{"compound": "La3TbO6", "space_group": "R-3", "method": "G0W0 with the Bethe-Salpeter equation (from r²SCAN)", "remark": "4f levels left out", "calculated E_g^opt (G0W0+BSE) [eV]": 5.65, "energy of the lowest-lying direct excitonic state at the G₀W₀+BSE level [eV]": 5.65, "calculated excitonic binding energy entering the optical bandgap [eV]": 0.40}
{"compound": "kyawthuite (bismuth antimonate)", "space_group": "C2/c", "method": "r²SCANh", "electronic dielectric constant": 4.67, "lowest zone-centre optical mode frequency [1/cm]": 60, "highest zone-centre vibrational frequency including the LO shift [1/cm]": 800}